Computed values

MoReO6 (Pmm2), uniaxial strain ε = -3% along [010] by PBEsol -> density of states within about 0.2 eV of the Fermi level 0.154 states/eV per atom, uniaxial stress, positive in tension -14.79 GPa
MoSnTe4 (P-3m1) by r²SCAN+rVV10 -> density of states within about 0.2 eV of the Fermi level 0.741 states/eV per atom
ReZrS4 (P-6m2) by PBE -> density of states within about 0.2 eV of the Fermi level 0.570 states/eV per atom
CaPb3 (Pm-3m) by vdW-DF-cx (remark: doubtful) -> density of states within about 0.2 eV of the Fermi level 0.361 states/eV per atom, mean Fermi velocity 5.298 10⁵ m/s
VSiC2 (P6_3mc), at the lattice parameters of TaSiC2 by PBEsol -> density of states within about 0.2 eV of the Fermi level 0.584 states/eV per atom
Mo4Ta3Ti (Cmm2) by r2SCAN -> density of states within about 0.2 eV of the Fermi level 0.895 states/eV per atom
NbTiSe2Te2 (Pm) by r2SCAN -> density of states within about 0.2 eV of the Fermi level 0.522 states/eV per atom
GaB3As2Sb2 (P3m1), uniaxial strain ε = -1.6% along [0001] by PBEsol -> density of states within about 0.2 eV of the Fermi level 0.058 states/eV per atom, energy relative to the unstrained cell 3.686 meV/atom, uniaxial stress, positive in tension -4.140 GPa
L12 Zn3Ti by r²SCAN+rVV10 -> density of states within about 0.2 eV of the Fermi level 0.739 states/eV per atom, mean Fermi velocity 3.780 10⁵ m/s
SnAlPr (I4_1md), biaxial ε∥ = -3%, (001) plane by PBE -> density of states within about 0.2 eV of the Fermi level 2.133 states/eV per atom, spin polarisation near the Fermi level 80.83 %, largest spin moment on one atom 2.107 μB, energy relative to the unstrained cell 14.61 meV/atom, mean in-plane stress, positive in tension -2.992 GPa
InGaAs2 (C2/m), at the lattice parameters of GaInSb2 by PBEsol -> density of states within about 0.2 eV of the Fermi level 0.455 states/eV per atom, mean Fermi velocity 7.283 10⁵ m/s
Co2PtPdO4 (C2/m), biaxial ε∥ = +1.5%, (100) plane by PBEsol -> density of states within about 0.2 eV of the Fermi level 0.189 states/eV per atom, mean in-plane stress, positive in tension 5.863 GPa
Pb2AlPd3Br2 (Imm2), at 4.5 gigapascals by LDA -> density of states within about 0.2 eV of the Fermi level 0.351 states/eV per atom
Hf2InC MAX phase (P63/mmc), -1.2% uniaxial strain along [1-100] by LDA -> density of states within about 0.2 eV of the Fermi level 0.249 states/eV per atom
RuNiGe4 (R-3m), -1% uniaxial strain along [11-20] by PBE -> density of states within about 0.2 eV of the Fermi level 0.473 states/eV per atom, energy relative to the unstrained cell 0.307 meV/atom, uniaxial stress, positive in tension -0.592 GPa
Pt3NiSi4 (Pm), +1% biaxial strain in the (001) plane by PBE -> density of states within about 0.2 eV of the Fermi level 0.270 states/eV per atom, energy relative to the unstrained cell 2.296 meV/atom, mean in-plane stress, positive in tension 2.551 GPa